compound, case, method, remark, result
elementary step CH2NH* + * → CH2* + NH* on Cu(111), -, RPBE//rev-vdW-DF2, -, activation barrier from the adsorbed reactant 1.90 eV; energy of the transition state relative to the gas-phase reactant 1.72 eV
the reaction Rh(MeCp)(chd)* → Rh(MeCp)* + chd* on Rh(111), "chd: 1,3-cyclohexadiene", rev-vdW-DF2, this method missed its lab check; the saddle is mainly another motion than the bond's breaking, activation barrier from the adsorbed reactant 0.96 eV; energy of the transition state relative to the gas-phase reactant -0.39 eV
CH3N(CH2)CH2* → CH3N(CH)CH2* + H* on Al/Rh-terminated RhAl(110), -, rev-vdW-DF2, this method missed its lab check, activation barrier from the adsorbed reactant 0.86 eV
CHCHC(O)CHCCHC* → CCHC(O)CHCCHC* + H* on Ru(0001), -, RPBE//rev-vdW-DF2, -, activation barrier from the adsorbed reactant 0.27 eV
the reaction BHF* → BF* + H* on Mo(110), -, r²SCAN+rVV10//rev-vdW-DF2, the same calculation in rev-vdW-DF2 missed its lab check, activation barrier from the adsorbed reactant 0.04 eV
elementary step SiBr3CH3* + * → SiBr2CH3* + Br* on Mo3Si(110) with Si termination, -, r²SCAN+rVV10//rev-vdW-DF2, "the same calculation in rev-vdW-DF2 missed its lab check; an adsorbed state has a lower form, perhaps behind a barrier; DFT didn't follow the whole path", activation barrier from the adsorbed reactant 0.27 eV
elementary step SiH2Cl2* + * → SiH2Cl* + Cl* on TaSi2(10-12) with Si termination, -, r²SCAN+rVV10//rev-vdW-DF2, the same calculation in rev-vdW-DF2 missed its lab check, activation barrier from the adsorbed reactant 0.23 eV; energy of the transition state relative to the gas-phase reactant -0.68 eV
reaction Ir(Me-amd)(CO)* → Ir(CO)* + Me-amd* on Ir(111), "Me-amd: N,N'-dimethylacetamidinate", RPBE//rev-vdW-DF2, -, activation barrier from the adsorbed reactant 0.07 eV
"dissociation step *cyclo[C(CH2CH3)(SiCl)CHCHCHCH] → *EtC5H4 + *SiCl on Ni2Si(100) (δ phase, Ni-terminated, axes b < a < c)", -, r²SCAN+rVV10//rev-vdW-DF2, "the same calculation in rev-vdW-DF2 missed its lab check; a lower path, on which other bonds change too, may exist", activation barrier from the adsorbed reactant 0.94 eV
the reaction Ti(NH2)F4* → Ti(NH)F4* + H* on N/Ti-terminated TiN(100), -, optB88-vdW//rev-vdW-DF2, the same calculation in rev-vdW-DF2 missed its lab check, activation barrier from the adsorbed reactant 1.34 eV
reaction MoCp2(NH)* → MoCp(NH)* + (Cp)* on Mo/N-terminated β-Mo2N(001), -, r²SCAN+rVV10//rev-vdW-DF2, "the same calculation in rev-vdW-DF2 missed its lab check; the program warned about an electronic state; the barrier may be far too high, as the path may not begin at the reactant's lowest pose", activation barrier from the adsorbed reactant 0.67 eV
elementary step CHNH* → CH* + NH* on Si-terminated RhSi(011) in the MnP structure (b < a < c setting), -, optB88-vdW//rev-vdW-DF2, the same calculation in rev-vdW-DF2 missed its lab check, activation barrier from the adsorbed reactant 1.78 eV
decomposition of adsorbed CH3CH to adsorbed CH3 and adsorbed CH on Ni/Si-terminated NiSi(111), -, optB88-vdW//rev-vdW-DF2, the same calculation in rev-vdW-DF2 missed its lab check, activation barrier from the adsorbed reactant 1.99 eV
the reaction AlH2(hfac)* → AlH2* + hfac* on Al-terminated θ-CuAl2(001), hfac: hexafluoroacetylacetonate, r²SCAN+rVV10//rev-vdW-DF2, the same calculation in rev-vdW-DF2 missed its lab check; DFT didn't follow the whole path, activation barrier from the adsorbed reactant 0.89 eV; energy of the transition state relative to the gas-phase reactant -2.14 eV
the reaction CHC* → CH* + C* on Al/Sc-terminated Al3Sc(111) precovered with 13.8 N per nm², 1.16 nm² cell, rev-vdW-DF2, "this method missed its lab check on clean surfaces' barriers; the surface itself rearranges; the layer rearranges into a lower form than its reference; the layer has a lower arrangement that the search missed; the barrier may be too high, as the path starts above the reactants' lowest state; counts from the reactant's rearranged layer; the top may be too high, as its layer is in a higher form than the reactant's; the layer is metastable", activation barrier from the adsorbed reactant 2.83 eV
reaction Ti(N(CH3)2)Cl2* → Ti(N(CH3)2)Cl* + Cl* on Al-terminated Al3Ti(110), -, r²SCAN+rVV10//rev-vdW-DF2, the same calculation in rev-vdW-DF2 missed its lab check; may include the slab's own magnetism, activation barrier from the adsorbed reactant 0.31 eV